r²SCAN+U predicts that Ag₂CuFeO₄ (P2/m) has an effective electron mass at 8° to the a direction of 1.2 mₑ, an electron effective mass along [010] of 1.4 mₑ and an effective mass of electrons at an angle of 8° to the normal of the ab plane of 7.2 mₑ.
r²SCAN+U predicts that CaCrSi2O6 (C2/c) has a chromium 3d occupation number per atom of 4.4, a centroid of the occupied Cr 3d PDOS (E_VBM = 0) of -2.19 eV, a silicon 3p occupation number per atom of 0.9, a centroid of the occupied Si 3p PDOS (E_VBM = 0) of -8.01 eV, an oxygen 2p occupation number per atom of 5.1 and a centroid of the occupied O 2p PDOS (E_VBM = 0) of -6.29 eV.
DFT-HSE06 predicts that CsNa2BSeS2 (Pmmn) has a calculated E_gap of 3.22 eV.
r²SCAN+U+rVV10 predicts that Cd₂Cl₆V (R3̄) has a volume per atom of 23.7 Å3/atom.